Computed values

At the HSE06 level, Al2Cu3Ge (#166) shows a density of states within about 0.2 eV of the Fermi level of 0.287 states/eV per atom.

According to optB88-vdW, TaV3In2C2 (#156) has a density of states within about 0.2 eV of the Fermi level of 0.707 states/eV per atom.

At the r2SCAN level, Hf4NiAl (#97) shows a density of states within about 0.2 eV of the Fermi level of 1.060 states/eV per atom, a Drude plasma energy (mean over directions) of 2.347 eV, a Drude plasma energy (in the basal plane) of 1.982 eV, a Drude plasma energy (along c) of 2.945 eV, a resistivity times mean free path, ρλ (mean over directions) of 17.93 10⁻¹⁶ Ω m² and a resistivity times mean free path, ρλ (in the basal plane) of 21.75 10⁻¹⁶ Ω m².

At the r2SCAN+SOC level, TaVNi6 (#65) (+3% [100] uniaxial strain) shows a density of states within about 0.2 eV of the Fermi level of 0.528 states/eV per atom.

According to LDA, RuWP2 (#194) has a density of states within about 0.2 eV of the Fermi level of 0.473 states/eV per atom.

According to HSE06, MoB4 (P63/mmc) has a density of states within about 0.2 eV of the Fermi level of 0.102 states/eV per atom.

At the HSE06 level, InHgBi2P2 (#6) (fixed InHgBi2As2 cell) shows a density of states within about 0.2 eV of the Fermi level of 0.358 states/eV per atom.

According to BLYP, NiAu5 (#65) has a density of states within about 0.2 eV of the Fermi level of 0.431 states/eV per atom.

According to PBEsol, Zr3Ti3Ge2As (#189) has a density of states within about 0.2 eV of the Fermi level of 0.377 states/eV per atom, a shear modulus (Hill average) of 86.41 GPa, a Young's modulus (Hill average) of 216.4 GPa, an elastic constant C11 of 261.9 GPa, an elastic constant C12 of 79.85 GPa and an elastic constant C13 of 106.0 GPa.

At the PBEsol level, NbMoPd (#129) (+2% (001) biaxial strain) shows a density of states within about 0.2 eV of the Fermi level of 0.730 states/eV per atom, an energy relative to the unstrained cell of 13.31 meV/atom and a mean in-plane stress, positive in tension of 6.761 GPa.

At the vdW-DF-cx level, V4GaSi (#123) shows a density of states within about 0.2 eV of the Fermi level of 0.782 states/eV per atom.

According to r2SCAN, NbPt3 (#194) has a density of states within about 0.2 eV of the Fermi level of 0.578 states/eV per atom.

At the MS1 level, Au3Cu (Pm-3m) (+3.6% shear strain between [110] and [001]) (remark: doubtful: the k-mesh, or the interpolation on it, may be too coarse) shows a density of states within about 0.2 eV of the Fermi level of 0.284 states/eV per atom and a mean Fermi velocity of 8.500 10⁵ m/s.

According to BLYP, ZrTiPt (P4/nmm) has a density of states within about 0.2 eV of the Fermi level of 0.707 states/eV per atom.

At the r2SCAN level, CrGe (chromium monogermanide) (#198) (+1.5% (001) biaxial strain, out-of-plane dimension fixed) shows a density of states within about 0.2 eV of the Fermi level of 0.478 states/eV per atom, a spin polarisation near the Fermi level of -62.68 %, a largest spin moment on one atom of 2.101 μB, an energy relative to the unstrained cell of 5.943 meV/atom and a mean in-plane stress, positive in tension of 4.644 GPa.

According to LDA, Mg4CuAg (#123) has a density of states within about 0.2 eV of the Fermi level of 0.271 states/eV per atom.